trigonal BaMg2P2 (space group P-3m1, no. 164), Rb(Ba), x_Rb = 25%; r2SCAN; theoretical widest gap near the Fermi level 1.618 eV; theoretical gap between filled and empty levels 0.000 eV
trigonal Mg3CdZn2O6 (space group P3m1, no. 156), neutral Vac(Mg) (site 2 of 3), supercell of 36 atoms; HSE06+D3(BJ); theoretical widest gap near the Fermi level 1.511 eV; theoretical gap between filled and empty levels 0.093 eV; net spin moment of the cell 2 μB; largest spin moment on one atom 0.489 μB